Task: estimate the hybrid DFT (HSE06) result for the point defect Sb(Te) (next to 6 Pb) in Pb₃SnSe₂Te₂ in R3m, no. 160 (1 of 8 replaced).
Answer: theoretical largest energy gap near the Fermi level 0.486 eV and theoretical energy separation between the highest filled and lowest empty states 0.000 eV